First-principles data

We ran r2SCAN meta-GGA on Al2O2(C4O4) (space group No. 12) and found that its electronic permittivity is 3.04.

When CsRbSnClF3 (space group Pnma) is calculated with r2SCAN+rVV10, the volume is 23.7 Å³/atom.